Experimentally, SiO2 (amorphous) has an electron affinity of 0.9 eV (300 K, approximate). Calculations on the α-quartz SiO₂ (0001) surface (P3₂21) (film 5.5 angstroms in thickness) with r2SCAN yield an E_vac − E_CBM of 4.38 eV.
With r2SCAN, we obtain for the (001) surface of MgHf2O5 (Cmcm) (10.4 Å film) an E_vac − E_CBM of 1.47 eV.
Calculations on the (100) surface of Mg4ZnO5 (C2/m) (17.2 Å film) with PBEsol yield an E_vac − E_CBM of 4.09 eV.
Calculations on the (11-20) surface of HfSiC2 (R3m) (5.0 Å film) with PBE yield an E_vac − E_CBM of 3.62 eV.
With PBE+D3(BJ), we obtain for a freestanding sheet of BiSbS₃ (R3m) (1 ML) (remark: doubtful) an E_vac − E_CBM of 5.16 eV.
Calculations on a freestanding sheet of WSeS (C2/m) (3 monolayers) with PBE+D3(BJ) yield an E_vac − E_CBM of 3.86 eV.
Calculations on the ordered In₀.₆Ga₀.₄P₀.₂As₀.₈ (112̄0) surface (R3m) (film 6.3 angstroms in thickness) with vdW-DF yield an E_vac − E_CBM of 4.41 eV.
Calculations on the chalcopyrite InAgSe₂ (110) surface (film 6.6 angstroms in thickness) with LAK yield an E_vac − E_CBM of 4.16 eV.
With PBEsol, we obtain for a neutral vacancy on the Bi sublattice in a sheet of InBiBr₆ (supercell of 32 atoms at an in-plane biaxial strain of +2.4%) an E_vac − E_CBM of 6.07 eV.
With PBEsol, we obtain for the ordered InAs₀.₆Sb₀.₄ (112̄0) surface (R3m) (film 4.4 angstroms in thickness) an E_vac − E_CBM of 3.68 eV.
Calculations on the Hg₃S₂Se (100) surface (I4̄m2) (film 4.2 angstroms in thickness) with PBE yield an E_vac − E_CBM of 4.00 eV.
Calculations on the AlYO₃ (112̄0) surface (R3̄c) (film 10.5 angstroms in thickness) with PBEsol yield an E_vac − E_CBM of 2.47 eV.
Calculations on the ordered GaP₀.₄As₀.₆ (100) surface (Imm2) (film 3.9 angstroms in thickness) with WC yield an E_vac − E_CBM of 3.53 eV.
With PBEsol, we obtain for the AlIn₂AsSb₂ (010) surface (Imm2) (film 6.6 angstroms in thickness) an E_vac − E_CBM of 4.57 eV.
With r2SCAN, we obtain for the ordered Sn₀.₅Ge₀.₅ (110) surface (F4̄3m) (H-passivated thin film, t = 8.6 Å) an E_vac − E_CBM of 3.62 eV.
Calculations on a freestanding sheet of ZrSe₂ with r²SCAN+rVV10 yield an E_vac − E_CBM of 5.18 eV.